Computed values

crystal	space group	case	theory	result
Cu7Mn11O24	P1	element: Cu	r2SCAN	average screening-induced shift of the copper 2p3/2 level -0.37 eV
C16H10N2	P21/c	-	G0W0 with the Bethe-Salpeter equation (from r²SCAN)	energy of the lowest-lying direct excitonic state at the G₀W₀+BSE level 1.97 eV; theoretical electron–hole binding energy counted in the optical gap E_opt 1.78 eV; binding energy of the lowest-lying singlet exciton with one-shot GW energies 1.78 eV
Na5InCl8	Cmmm	-	r2SCAN	shear modulus 11 GPa; Young's modulus E 27 GPa
ZrTi2Bi	Cmcm	-	PBEsol+DMFT at 600 K with a fixed double counting, paramagnetic	charge gap of the paramagnetic DMFT solution 0.0 eV; correlation-induced mass enhancement calculated with DMFT 1.21; γ per formula unit (DMFT) 10.5 mJ/(mol K²); maximum instantaneous local moment along a single axis (DMFT) 1.69 μ_B; maximum persistent local moment μ_loc (one Cartesian component, paramagnetic DMFT) 0.22 μ_B
CsHgTe	Immm	-	r²SCAN+rVV10	D_calc 6.39 g/cm³; decomposition energy ΔE_d (compound minus competing phases) 20 meV/atom; E_coh per atom 2.12 eV atom⁻¹
F	Cmce	(100) surface	r²SCAN+rVV10	surface energy γ 0.09 J/m²
rutile CrO2	P42/mnm	-	r2SCAN	shear modulus 125 GPa; Young's modulus E 321 GPa
P4O7Se(01-1) slab	P-1	-	r²SCAN+D4	surface energy γ 0.11 J/m²